HSE06 predicts that Ba3SrNi2H8 [Amm2] has a computed E_gap of 0.90 eV.
HSE06 gives Sr2Ca6SiGe3 [Pm] a computed E_gap of 0.83 eV.
HSE12s predicts that a (10-10)-oriented YRh4Ga2Al surface [R-3m] (6.2 Å thick film) has a computed E_gap of 0.00 eV.
r2SCAN gives a (11-20)-oriented HfNi2As2 surface [P-3m1] (5.9 Å thick film) a computed E_gap of 0.00 eV.